disodium hexabromoplatinate [#147] | r2SCAN+rVV10 | total magnetic moment per atom: 0.00 μ_B/atom
GaBe2CuS4 [#82] | DFT (r2SCAN) | total magnetic moment per atom: 0.00 μ_B/atom
Ti3LiN4 [#12] | DFT (r2SCAN) | total magnetic moment per atom: 0.00 μ_B/atom
OsFeTcGe [#216] | DFT (r2SCAN) | total magnetic moment per atom: 0.00 μ_B/atom
RuP3 [Pnma] | DFT (r2SCAN) | total magnetic moment per atom: 0.00 μ_B/atom
NbBaO2N [#46] | hybrid DFT (HSE06) | total magnetic moment per atom: 0.00 μ_B/atom
MgRaCl4 [#88] | r2SCAN+rVV10 | total magnetic moment per atom: 0.00 μ_B/atom
Be2Pd3Sr [#191] | DFT (r2SCAN) | total magnetic moment per atom: 0.00 μ_B/atom
LiGaTe2O6 [#14] | DFT (r2SCAN) | total magnetic moment per atom: 0.00 μ_B/atom
rhombohedral diantimony tritelluride [#166] | optB86b-vdW | total magnetic moment per atom: 0.00 μ_B/atom
ZnGaON [P3m1] | DFT (r2SCAN) | total magnetic moment per atom: 0.00 μ_B/atom
LiSbS2 [Fdd2] | DFT (r2SCAN) | total magnetic moment per atom: 0.00 μ_B/atom
Mg3Ti5C2O4 [R-3m] | DFT (r2SCAN) | total magnetic moment per atom: 0.00 μ_B/atom
AlZnSbSe [#31] | r2SCAN+rVV10 | total magnetic moment per atom: 0.00 μ_B/atom
AlCuSi2P4 [#82] | hybrid DFT (HSE06) | total magnetic moment per atom: 0.00 μ_B/atom
MnRbTe2 [#119] | DFT (r2SCAN) | total magnetic moment per atom: 1.00 μ_B/atom